{"formula": "Ag12 Ga1 Zn3", "sg": "P4/mmm", "case": "neutral Ag on the Zn site (site 1 of 2), 32-atom cell", "xc": "HSE12s", "electronic density of states near the Fermi level (within about 0.4 eV) [states/eV per atom]": 0.234}
{"formula": "Ag1 La2 Ni2 (101) surface", "sg": "P4/mbm", "case": "8.5 Å film", "xc": "PBEsol", "vacuum work function [eV]": 2.73}
{"formula": "InGaTeS", "sg": "Pm", "xc": "PET-OMAD-S+D3(BJ) (machine-learned potential)", "arithmetic mean of the Voigt and Reuss shear moduli [GPa]": 17.70, "aggregate Young's modulus Y (VRH) [GPa]": 45.56, "highest Γ-point phonon frequency of the simulation cell [cm^-1]": 286.7, "mixing enthalpy with respect to R3m Ga2TeS and R3m In2TeS [meV per atom]": 7.779, "Poisson's ratio (Voigt–Reuss–Hill average)": 0.287}
{"formula": "Ge3 Sc5", "sg": "Fmmm", "case": "neutral H in an interstitial position, 32-atom cell", "xc": "LDA", "electronic density of states near the Fermi level (within about 0.4 eV) [states/eV per atom]": 1.027}
{"formula": "Mg2NF", "sg": "I41/amd", "xc": "SevenNet-l3i5 (machine-learned potential)", "formation enthalpy [eV atom⁻¹]": -1.83}
{"formula": "Au4 Ca2 Ga3 Mg1", "sg": "P-4m2", "case": "neutral Au vacancy (site 3 of 3), 30-atom cell", "xc": "r²SCAN+SOC", "electronic density of states near the Fermi level (within about 0.4 eV) [states/eV per atom]": 0.425}
{"formula": "Mo1 O6 Sc2 (001) surface", "sg": "P4_2/mnm", "case": "18.5 Å film", "xc": "PBEsol", "calculated energy band gap [eV]": 1.78}
{"formula": "Br2 Cd1 O2 Sn2", "case": "N incorporated on the O sublattice in a sheet, 16.7% N", "xc": "HSE06", "calculated widest gap in the density of states around EF [eV]": 2.194, "calculated HOMO-LUMO gap [eV]": 0.854, "total magnetic moment per cell [μB]": 1, "highest spin moment of any atom [μB]": 0.269}
{"formula": "Co2 La6 N1 (110) surface", "sg": "C2/m", "case": "11.2 Å film", "xc": "PBEsol", "surface energy γ [J/m²]": 0.73}
{"formula": "Ge2 Hf1 P1 Ti2 Zr3", "sg": "Amm2", "xc": "HSE06", "calculated energy band gap [eV]": 0.00}
{"formula": "InSbTe2", "sg": "R-3m", "case": "(10-10) surface, 5.1 Å film", "xc": "SCAN+rVV10", "remark": "doubtful: it includes the strain energy of another functional's geometry", "surface energy γ [J/m²]": 0.37}
{"formula": "Ba2 Cu1 Zn1 (10-10) surface", "sg": "P6_3/mmc", "case": "7.7 Å film", "xc": "PBEsol", "remark": "doubtful: the k-mesh, or the interpolation on it, may be too coarse", "electronic density of states near the Fermi level (within about 0.2 eV) [states/eV per atom]": 0.956}